DFT results

Calculations on electron-impact cracking of Ba(OH)₂ gas to Ba(OH)⁺ + OH + 2e⁻ with r²SCAN-D4//ωB97X-D3(BJ) (remark: not checked against measurements) yield a thermochemical onset at 0 K of 8.86 eV.

Calculations on the gas-phase dissociative electron attachment e⁻ + Ir(acac)(chd) → Ir(chd) + acac⁻ (acac: acetylacetonato, chd: 1,3-cyclohexadiene) with PBE0-D3(BJ)//ωB97X-D3(BJ) (remark: not checked against measurements) yield a thermochemical onset at 0 K of 2.46 eV.

With PBE0-D3(BJ)//ωB97X-D3(BJ), we obtain for the gas-phase dissociative ionization e⁻ + ZnEt(NH2) → ZnEt + NH2⁺ + 2 e⁻ (remark: not checked against measurements) a thermochemical onset at 0 K of 14.52 eV.

Calculations on the gas-phase DEA reaction AlBr₃(C₂H₄) + e⁻ → AlBr₂(C₂H₄)⁻ + Br with r²SCAN-D4//ωB97X-D3(BJ) (remark: not checked against measurements) yield a thermochemical onset at 0 K of 1.50 eV.

Calculations on the gas-phase ion-pair formation e⁻ + AsO2(OH) → AsO(OH)⁺ + O⁻ + e⁻ with r²SCAN-D4//ωB97X-D3(BJ) (remark: not checked against measurements) yield a thermochemical onset at 0 K of 11.94 eV.

With ωB97M-V//ωB97X-D3(BJ), we obtain for the gas-phase dissociative ionization e⁻ + GeCl2(OEt) → GeCl2⁺ + OEt + 2 e⁻ (remark: not checked against measurements; a structure keeps a stray imaginary mode) a thermochemical onset at 0 K of 11.71 eV.

Calculations on the ionizing collision of an electron with a free ZnCl₂(AsH₃) molecule producing ZnCl(AsH₃) + Cl⁺ + 2e with B2GP-PLYP-D3(BJ)//ωB97X-D3(BJ) (remark: not checked against measurements) yield a thermochemical onset at 0 K of 17.35 eV.

Calculations on the gas-phase dissociative electron attachment e⁻ + AlMe2(OSiH3) → AlMe2⁻ + SiH3O with PBE0-D3(BJ)//ωB97X-D3(BJ) (remark: not checked against measurements) yield a thermochemical onset at 0 K of 4.86 eV.

With B2GP-PLYP-D3(BJ)//ωB97X-D3(BJ), we obtain for the gas-phase ion-pair formation e⁻ + MoO(OEt) → Mo(OEt)⁺ + O⁻ + e⁻ (remark: not checked against measurements) a thermochemical onset at 0 K of 12.51 eV.

Calculations on electron-impact ion-pair formation from gas-phase SnOI giving SnI⁺ and O⁻ with CCSD(T)//ωB97X-D3(BJ) (remark: not checked against measurements) yield a thermochemical onset at 0 K of 8.91 eV.

Calculations on the gas-phase dissociative ionization e⁻ + SiF(OMe)3 → SiF(OMe)2⁺ + OCH3 + 2 e⁻ with B2GP-PLYP-D3(BJ)//ωB97X-D3(BJ) (remark: not checked against measurements) yield a thermochemical onset at 0 K of 12.12 eV.

Calculations on the dissociative ionization channel e⁻ + GeH₂(OH₂)(g) → GeH₂⁺(g, loosely bound fragments) + H₂O(g) + 2 e⁻ with r²SCAN-D4//ωB97X-D3(BJ) (remark: not checked against measurements) yield a thermochemical onset at 0 K of 9.48 eV.

With r²SCAN-D4//ωB97X-D3(BJ), we obtain for the gas-phase dissociative ionization e⁻ + ScMe2(OH) → ScMe(OH)⁺ + CH3 + 2 e⁻ (remark: not checked against measurements) a thermochemical onset at 0 K of 8.63 eV.

Calculations on the gas-phase dissociative electron attachment e⁻ + ZnMe(vinyl) → ZnMe + C2H3⁻ with ωB97M-V//ωB97X-D3(BJ) (remark: not checked against measurements) yield a thermochemical onset at 0 K of 2.80 eV.

With CCSD(T)//ωB97X-D3(BJ), we obtain for electron-impact cracking of InF(OH)₂ gas to InF(OH)⁺ + OH + 2e⁻ (remark: not checked against measurements) a thermochemical onset at 0 K of 11.89 eV.

With r²SCAN-D4//ωB97X-D3(BJ), we obtain for the gas-phase DEA reaction SiFBr₂I + e⁻ → SiFBr₂⁻ + I (remark: not checked against measurements) a thermochemical onset at 0 K of 0.23 eV.